DFT results

| Compound | System | Theory | Remark | Initial-state In 1s binding-energy shift (relative to its element's mean in the defect-free film) [eV] | Initial-state In 1s binding-energy shift (relative to the same atom without the defect) [eV] |
|---|---|---|---|---|---|
| a-In-Zn-O (cation ratio In:Zn = 2:1) | In atom (bonded to 5 O; 3.88 Å from the defect) at an O vacancy holding two H (charge +2; as one H on metal and a hydroxyl; the missing O was bonded to 4 In; nearest metals In at 1.9 Å, In at 2.0 Å, In at 2.4 Å, In at 2.6 Å and In at 3.3 Å) | r2SCAN | not checked against measurements; a learned potential made the glass; includes a lasting rearrangement of the glass; without the cell's charged background, about 0.2 eV higher per unit of positive charge; with the core hole its sign may differ | 0.27 | 0.31 |